Formula & System & Method & Remark & Result \\
\hline
amorphous gallium zinc oxide with an atomic Ga:Zn ratio of 5:1 & Ga atom (bonded to 4 O; 3.94 Å from the defect) at an O vacancy (charge +2; the missing O was bonded to 3 Ga; nearest metals Ga at 1.6 Å, Ga at 2.2 Å, Ga at 2.6 Å, Ga at 3.3 Å and Ga at 3.4 Å) & r2SCAN & such values missed their lab check; a learned potential made the glass; includes a lasting rearrangement of the glass & gallium-71 quadrupolar coupling C_Q 12.0 MHz; asymmetry parameter η of the electric field gradient tensor 0.65 \\
amorphous Ga-Zn oxide (Ga:Zn = 2:1) & Ga atom (bonded to 4 O; 3.51 Å from the defect) at an O vacancy (charge 0; the missing O was bonded to 2 Ga and 1 Zn; nearest metals Zn at 1.3 Å, Ga at 1.6 Å, Ga at 2.8 Å, Ga at 3.2 Å and Ga at 3.5 Å) & HSE06 on r2SCAN geometries & such values missed their lab check; a learned potential made the glass; includes a lasting rearrangement of the glass & gallium-71 quadrupolar coupling C_Q 29.8 MHz \\
amorphous indium gallium oxide with an atomic In:Ga ratio of 1:5 & Ga atom (bonded to 6 O; 3.92 Å from the defect) at an O vacancy (charge 0; the missing O was bonded to 3 Ga; nearest metals Ga at 1.4 Å, Ga at 1.8 Å, Ga at 2.2 Å, Ga at 3.4 Å and Ga at 3.4 Å) & r2SCAN & such values missed their lab check; a learned potential made the glass & gallium-71 quadrupolar coupling C_Q 19.2 MHz; asymmetry parameter η of the electric field gradient tensor 0.08 \\
amorphous Ga2O3 & Ga atom (bonded to 5 O; 2.91 Å from the defect) at an O vacancy holding two H (charge +2; as one H on metal and a hydroxyl; the missing O was bonded to 3 Ga; nearest metals Ga at 1.9 Å, Ga at 2.3 Å, Ga at 2.5 Å, Ga at 2.7 Å and Ga at 2.9 Å) & HSE06 on r2SCAN geometries & such values missed their lab check; a learned potential made the glass & gallium-71 quadrupolar coupling C_Q 16.6 MHz \\
amorphous indium gallium oxide with an atomic In:Ga ratio of 1:1 & Ga atom (neighbours O at 1.81, 1.82 and 1.83 Å; H at 1.74 Å; nearest metal Ga at 2.90 Å; 1.74 Å from the defect) at an O vacancy holding one H (charge +1; as H on metal; the missing O was bonded to 1 In and 2 Ga; nearest metals Ga at 1.9 Å, Ga at 1.9 Å, In at 2.4 Å, In at 3.4 Å and Ga at 3.5 Å) & LAK on r2SCAN geometries & such values missed their lab check; a learned potential made the glass & gallium-71 quadrupolar coupling C_Q 21.0 MHz; asymmetry parameter η of the electric field gradient tensor 0.63 \\
amorphous In-Ga-Zn oxide (In:Ga:Zn = 1:4:1) & Ga atom (bonded to 4 O at 1.82 to 1.90 Å) (the higher in coupling of 2 such), defect-free, quenched sample 7 & LAK on r2SCAN geometries & such values missed their lab check; a learned potential made the glass & gallium-71 quadrupolar coupling C_Q 12.2 MHz \\
amorphous indium gallium oxide with an atomic In:Ga ratio of 1:2 & Ga atom (with a share of the trapped electrons; neighbours O at 1.88, 1.90 and 1.92 Å; nearest metal In at 2.60 Å; 2.47 Å from the defect) at interstitial H (charge -1; as a hydroxyl; nearest metals Ga at 2.5 Å, Ga at 2.6 Å, In at 2.8 Å, In at 3.0 Å and In at 3.1 Å) & LAK on r2SCAN geometries & such values missed their lab check; a learned potential made the glass; metals trap two of the electrons, and in HSE06 such forms are almost never as stable as charge +1; includes a lasting rearrangement of the glass; the sign means little, as η is near 1 & gallium-71 quadrupolar coupling C_Q 17.7 MHz; asymmetry parameter η of the electric field gradient tensor 0.99 \\